Calculated properties

near-interface C_Si–H complex in SiO2/Si(001) model 3, 3.6 Å into the Si from interface 1 | HISS (remark: one site in one model; the same calculation in HSE06 missed its lab check) | transition level above valence band of Si (+1/0) 0.06 eV | transition level above valence band of Si (0/-1) 1.17 eV
amorphous GaZnO_x (Ga/Zn = 1/5), O atom (neighbours Zn at 1.82 Å (which has 3 O), Zn at 1.98 Å (4 O), Zn at 2.03 Å (4 O), Zn at 2.03 Å (4 O); 3.03 Å from the defect) at an O vacancy (charge +2; the missing O was bonded to 5 Zn; nearest metals Zn at 2.3 Å, Zn at 2.3 Å, Zn at 2.4 Å, Zn at 2.6 Å and Zn at 2.7 Å) | r²SCAN with a full core hole (remark: such values missed their lab check; a learned potential made the glass; includes a lasting rearrangement of the glass) | shift of the onset of the O K-edge absorption (relative to the same atom without the defect) 0.08 eV | shift of the centroid of the O K-edge absorption (relative to the same atom without the defect) 0.31 eV
hydroxylated (0001) surface of α-Al2O3 at a bridging OH coverage of 15.3 nm⁻², band of the umbrella of CH3 bonded to O (mixed with the antisymmetric deformation of CH3 bonded to O; 2 modes per cell) at the reacting site after the step O-H* + SiPh(OMe)3 → O-SiPh(OMe)2* + MeOH, 1.4 nm² cell | r²SCAN+rVV10 (remark: the product may have lower forms) | share of the named motion in the band 58 %
the product complex of the gas-phase protolysis Rh(EtCp)(CO)2 + PH3 → Rh(PH2)(CO)2 + EtCpH, singlet; EtCpH: 1-ethylcyclopentadiene | ωB97X-D3(BJ) | H-C distance (bond that the reaction forms) 1.10 Å | H-C Mayer bond order (bond that the reaction forms) 0.95